Simulation summary

DFT-PBEsol gives Li2PbGeTe4 [I-4] a volume of 34 A^3/atom.
DFT-PBE predicts that AgNbO2S [Ima2] has a formation energy of -1.4 eV per atom.
GFN1-xTB (tight binding) predicts that SnSi2 [P3m1] has a volume of 25 A^3/atom.
PET-OMAD-S (machine-learned potential) gives Pt2Bi [P4/nmm] (+1% biaxial strain in the (100) plane) a ΔE vs. the undeformed cell of -0.062 meV per atom and a mean in-plane normal stress in the tension-positive convention of -0.229 GPa.
DFT-PBE predicts that CoNiAl4 [R-3m] has a volume of 15 A^3/atom.
PET-MAD-S 1.6+D3(BJ) (machine-learned potential) predicts that CuBr [P6_3/mmc] has a formation energy of -0.4 eV per atom. Experiment gives CuBr (sphalerite, F-43m) a formation enthalpy of -104.6 kJ/mol.
DFT (LDA) gives ordered Sn0.5Si0.5O2 [Cmmm] (-0.75% biaxial strain in the (001) plane) a calculated lowest direct bandgap of 1.835 eV.
HSE06@PBE predicts that In2AlP2Sb [I-4m2] (+1.5% biaxial strain in the (001) plane) has a calculated lowest direct bandgap of 0.868 eV.
SevenNet-0 (machine-learned potential) predicts that IrRuNi2Si4 [Pm] (remark: without LO-TO splitting) has a highest Γ-point phonon frequency of 382 cm^-1.
DFT (LDA) gives tetragonal ZrO2 a calculated energy band gap of 3.9 eV. In the lab, it shows a band gap of 5.8 eV (tetragonal).
PET-OMAD-S (machine-learned potential) predicts that Pb5C4Ge [P3m1] has a single-crystal elastic constant C44 of 19.08 GPa, a νH of 0.346, a vL (polycrystal) of 3.359 km/s, a polycrystalline transverse sound velocity of 1.628 km/s and a ΘD (elastic) of 199.0 K.
DFT-r2SCAN gives beta-MoNi4 a density of states within about 0.2 eV of the Fermi energy of 1.005 states/eV per atom.